crystal, system, functional, remark, result
gaseous ZnBrI, name: bromoiodozinc, r2SCAN-D4//ωB97X-D3(BJ), this method's mean absolute error is over its lab check's limit, vertical IP 9.64 eV
gaseous SiH3(NHMe), name: (methylamino)silane, PBE0-D3(BJ)//ωB97X-D3(BJ), not checked against measurements, vertical IP 8.95 eV; adiabatic IE 8.48 eV
gaseous MnO2Cl, name: chlorodioxomanganese, r2SCAN-D4//ωB97X-D3(BJ), not checked against measurements; the double hybrid and the other functionals disagree; a ground state's spin is unsure, vertical IP 10.88 eV; adiabatic IE 10.72 eV; AEA 3.01 eV
gaseous RhFCl2, name: dichlorofluororhodium, r2SCAN-D4//ωB97X-D3(BJ), not checked against measurements, vertical IP 10.07 eV; vertical electron affinity 3.14 eV